DFT results

In2GaBSb3P in Pmm2 by HSE -> mixing energy relative to In$_2$GaBSb$_4$ and In$_2$GaBP$_4$ in the Pmm2 structure 9.143 meV/atom